We ran rev-vdW-DF2 on ScInAsCl in R3m (under an applied pressure of 8 GPa) and found that its lowest optical phonon at the zone centre (negative if imaginary) is 35.87 cm⁻¹. We ran DFT-PBEsol on TiWN in P3m1 and found that its lowest optical phonon at the zone centre (negative if imaginary) is 179.1 cm⁻¹.